First-principles data

Task: estimate the DFT-LDA result for Hg replacing In (Hg_In) in beta-W-type Nb3In (1 in every 8 substituted).
Answer: substitution energy 0.23 eV

Q: What does AM05 give for Sn replacing Bi (Sn_Bi) in CuAu-type LiBi (1 in every 16 substituted) (remark: doubtful: it includes the strain energy of another functional's geometry)?
A: The substitution energy is 0.21 eV.

Task: estimate the optB88-vdW result for Br replacing I (Br_I) (site 1 of 2) in rhombohedral Y7RuI12 (No. 148) (1 in every 24 substituted) (remark: doubtful: it includes the strain energy of another functional's geometry).
Answer: substitution energy -0.44 eV

Task: estimate the vdW-DF-cx result for Se substituting for S in AuAg2S2 (I4/mmm) (1 in 10) (remark: doubtful: it includes the strain energy of another functional's geometry).
Answer: substitution energy 0.27 eV